First-principles data

Crystal; System; Functional; Remark; Quadrupole coupling C_Q of ¹⁷O [MHz]
amorphous InGaZnO4; "O atom (bonded to 2 In and 1 Ga; 2.53 Å from the defect) at an O vacancy (charge +2; the missing O was bonded to 3 In and 1 Zn; nearest metals Zn at 1.7 Å, In at 2.2 Å, In at 2.3 Å, Ga at 3.1 Å and Ga at 3.3 Å)"; HSE06 on r2SCAN geometries; "such values missed their lab check; a learned potential made the glass; includes a lasting rearrangement of the glass"; 5.62